## a free-standing (101) film of 12 cation layers cut from polar orthorhombic (Pca21) Hf0.5Zr0.5O2, polar axis c, Hf and Zr in alternate planes, 1×2 cell, with 1 × (O²⁻ added on the positive face and O²⁻ taken off on the negative face) per 74 Å² cell
r2SCAN+rVV10 results
remark: the same calculation in HSE06 missed its lab check; the k-mesh can miss a band edge
ionization energy from the bulk VBM at the positive polar surface: 7.20 eV
depth of the bulk valence band maximum below the vacuum level of the negative polar face: 6.24 eV

## slab model of the tetragonal ZrO2 (101) surface (P42/nmc, free-standing, 8 cation layers), indexed on a 3.6 × 3.6 × 5.2 Å cell, with 4 H2O taken up on each face per 45 Å² cell
r2SCAN+rVV10 results
remark: the same calculation in HSE06 missed its lab check; sensitive to the arrangement of H; the k-mesh can miss a band edge
ionisation energy I from bulk Ev (mean of top and bottom faces): 5.88 eV

## a free-standing (001) film of 2 cation layers cut from polar orthorhombic (Pca21) HfO2, polar axis c, with 2 H2O taken up on each face and 1 × (H⁺ taken off on the positive face and H⁺ added on the negative face) per 26 Å² cell
one-shot HSE06 on r2SCAN+rVV10 orbitals and geometries results
remark: not checked against measurements; sensitive to the arrangement of H; the k-mesh can miss a band edge
ionization potential (IP) on the positive-polarization side: 6.74 eV
IP (P⁻ surface): 6.89 eV
P+ surface electron affinity: 0.75 eV
P− surface electron affinity: 0.90 eV
calculated band-gap energy (counting any surface states): 5.99 eV

## Pbcn TiO2 (001) slab model (α-PbO2 prototype, 6 cation layers, no substrate), indexed on a 4.5 × 5.5 × 4.9 Å cell, bare
one-shot HSE06 on r2SCAN+rVV10 orbitals and geometries results
remark: not checked against measurements; the k-mesh can miss a band edge
ionization energy averaged over both surfaces: 7.97 eV

## slab model of the tetragonal HfO2 (101) surface (P42/nmc, free-standing, 6 cation layers), indexed on a 3.6 × 3.6 × 5.2 Å cell, bare, doped with 2 Gd for Hf and 1 O vacancy per 45 Å² cell, dopants in the middle layers
one-shot HSE06 on r2SCAN+rVV10 orbitals and geometries results
remark: not checked against measurements; the doped film is only metastable; the k-mesh can miss a band edge; 4f levels left out
ionization energy of the surface with the higher vacuum level: 7.90 eV
ionization energy of the surface with the lower vacuum level: 7.48 eV
electron affinity referenced to the higher of the slab's two vacuum levels: 2.39 eV
EA (lower-vacuum-level face): 1.97 eV
calculated band-gap energy (counting any surface states): 5.51 eV

## a free-standing (0001) film of 3 cation layers cut from wurtzite (P63mc) AlN, 2×2 cell, with 3 × (OH⁻ added on the positive face and H⁺ added on the negative face) per 33 Å² cell
HSE06 on r2SCAN+rVV10 geometries results
remark: this method missed its lab check; sensitive to the arrangement of H; the k-mesh can miss a band edge
ionization energy from the bulk VBM at the positive polar surface: 5.95 eV
depth of the bulk valence band maximum below the vacuum level of the negative polar face: 5.10 eV

## a free-standing (100) film of 8 cation layers cut from rock salt (Fm-3m) MgO, at -2% biaxial strain, bare
one-shot HSE06 on r2SCAN+rVV10 orbitals and geometries results
remark: not checked against measurements; the k-mesh can miss a band edge
ionization energy averaged over both surfaces: 6.26 eV
electron affinity averaged over both surfaces: 1.06 eV
calculated band-gap energy (counting any surface states): 5.19 eV

## slab model of the tetragonal Hf0.5Zr0.5O2 (101) surface (P42/nmc, free-standing, 6 cation layers), indexed on a 3.6 × 3.6 × 5.2 Å cell, Hf and Zr in alternate planes, bare, doped with 1 Ti for Hf per 45 Å² cell, dopants in the outermost cation layer
r2SCAN+rVV10 results
remark: not checked against measurements; the doped film is only metastable; the k-mesh can miss a band edge
ionization energy of the surface near the dopants: 6.92 eV
ionization potential on the side away from the dopants: 7.15 eV
EA (surface nearest the dopants): 3.88 eV
electron affinity (EA) at the face farther from the dopants: 4.11 eV
calculated band-gap energy (counting any surface states): 3.04 eV

## 4-cation-layer rutile (P42/mnm) GeO2(110) slab in vacuum, 2×1 cell, with 1 NH3 taken up on each face per 36 Å² cell
one-shot HSE06 on r2SCAN+rVV10 orbitals and geometries results
remark: this method missed its lab check; sensitive to the arrangement of H; the k-mesh can miss a band edge
ionisation energy I from bulk Ev (mean of top and bottom faces): 6.78 eV

## wurtzite GaN (0001) slab model (space group P63mc, 3 cation layers, no substrate), 2×2 cell, with 3 × (OH⁻ added on the positive face and H⁺ added on the negative face) per 35 Å² cell
one-shot HSE06 on r2SCAN+rVV10 orbitals and geometries results
remark: this method missed its lab check; sensitive to the arrangement of H; the k-mesh can miss a band edge
ionization energy from the bulk VBM at the positive polar surface: 7.37 eV
depth of the bulk valence band maximum below the vacuum level of the negative polar face: 4.95 eV